## Sc₂HfSb₃ (scandium hafnium antimonide) (I4/mmm)
r²SCAN+rVV10 results
L*: 71
color coordinate a*: -1
b*: -2
chroma (C*_ab): 2

## CeRuB₂ (cerium ruthenium boride) (Pnma)
r2SCAN results
solar absorptance at zero transmittance: 46 %
visible transmittance T_vis at a film thickness of 10 nm: 21 %
bandwidth of hyperbolic dispersion: 0.00 eV
⟨ε_2^inter⟩ (800–2500 nm): 33

## BiI3-type iron(III) chloride
r²SCAN+U+rVV10 results
average electron effective mass: 12.00 m0

## BaSrAgSb (barium strontium silver antimonide) (F4̄3m)
r²SCAN+rVV10 results
Ba–Sb nearest-neighbor distance: 3.50 Å
Sr–Ag nearest-neighbor distance: 3.50 Å

## C₃H₁₈N₃Na₃O₉S₃ (R3̄)
r²SCAN+rVV10 results
B/G: 3.30
longitudinal elastic wave velocity (v_l): 4.61 km s⁻¹
transverse speed of sound: 2.14 km s⁻¹
Debye-averaged speed of sound: 2.41 km s⁻¹
θ_D: 327 K
minimal lattice thermal conductivity (k_min): 1.0 W/mK

## Y₄SiPSe₂ (P2/m)
r2SCAN results
ΔH_f: -1.80 eV per atom

## intermetallic Sr₂Pd₃ZnSn₄ (P4̄m2)
r2SCAN results
occupation n_5p per Sn atom: 3.1
centroid of the occupied Sn 5p PDOS (E_F = 0): -2.66 eV

## intermetallic ZrCuSn (Pnma)
r2SCAN results
real permittivity ε′ at 633 nm: 5.8
imaginary part of the dielectric constant at a wavelength of 633 nm: 17

## Tl₃La₂US₆ (thallium lanthanum uranium sulfide) (C2/m)
HSE06 results
calculated VBM–CBM gap: 1.47 eV

## intermetallic NiPd (R3̄m)
r2SCAN results
⟨ε_2^inter⟩ (800–2500 nm): 44

## Sc2HfZr (R3m)
r2SCAN results
bandwidth of hyperbolic dispersion: 0.00 eV
⟨ε_2^inter⟩ (800–2500 nm): 41

## CsRb₂U₂O₇ (cesium rubidium uranium oxide) (Cmcm)
r²SCAN+U results
ΔH_f: -2.90 eV per atom

## intermetallic Ti₂WCo (P4/mmm)
r2SCAN results
volume-normalized absorption cross section of a small nanosphere in water (400–700 nm): 11 μm²/μm³
volume-normalized absorption cross section of a small nanosphere in water (700–1350 nm): 4.6 μm²/μm³

## MnPdAsO₆ (C2/c)
r²SCAN+U results
As–O nearest-neighbor distance: 1.80 Å
Mn–O nearest-neighbor distance: 1.96 Å
Pd–O nearest-neighbor distance: 1.97 Å

## Sr₄CoO₆ (strontium cobalt oxide) (R3̄c)
r²SCAN+U results
elastic modulus c11: 174 GPa
elastic modulus c12: 66.0 GPa
elastic modulus c13: 53.6 GPa
elastic modulus c33: 225 GPa
elastic modulus c44: 54.9 GPa
elastic modulus c14: 0.4 GPa

## C₂₄H₂₂Cl₂N₄O₆ (P1̄)
r²SCAN+rVV10 results
occupation n_2p per N atom: 3.3
VBM-referenced center of mass of the occupied N 2p partial DOS: -6.52 eV
occupation n_3p per Cl atom: 5.1
VBM-referenced center of mass of the occupied Cl 3p partial DOS: -3.64 eV

## HfAgGa (P-6m2)
r2SCAN results
imaginary part of the dielectric constant due to interband transitions at 3 eV: 14
imaginary part of the dielectric constant due to interband transitions at 5 eV: 9.9

## TiVGe (titanium vanadium germanide) (P4/nmm)
r2SCAN results
remark: elastically unstable
theoretical density: 6.32 g/cc

## intermetallic Ta₃VRu₂ (Cmmm)
r2SCAN results
average Ta Bader charge: 0.77 e
average V Bader charge: 0.35 e
average Ru Bader charge: -1.33 e

## Mg₂Rh₅Si₂Sb (P4/mbm)
r2SCAN results
electronic density of states N(E_F) with SO coupling: 0.26 per eV per atom

## Ba₂InNpO₆ (barium indium neptunium oxide) (Fm3̄m)
r²SCAN shifted to the HSE06 gap results
optical absorption edge at 10 μm⁻¹ (direct transitions only): 5.37 eV
α at 589 nm (direct transitions only): 0.00 per μm
photovoltaic efficiency limit of a 0.5 μm film from direct optical transitions: 1.9 %

## Ca₄Y₃S₈ (calcium yttrium sulfide) (C2/m)
r2SCAN results
remark: metallic, and in good metals electrons carry most of the heat
B/G: 1.50
longitudinal elastic wave velocity (v_l): 6.29 km s⁻¹
transverse speed of sound: 3.74 km s⁻¹
Debye-averaged speed of sound: 4.14 km s⁻¹
θ_D: 431 K
minimal lattice thermal conductivity (k_min): 0.94 W/mK

## Ce₂Fe₁₇C₃ (cerium iron carbide) (R3̄m)
r2SCAN results
Fe–C nearest-neighbor distance: 1.91 Å
shortest Fe–Fe distance: 2.41 Å
Ce–C nearest-neighbor distance: 2.54 Å

## intermetallic Sc₂ZrAu₂ (P4/mbm)
r2SCAN results
incompressibility: 111 GPa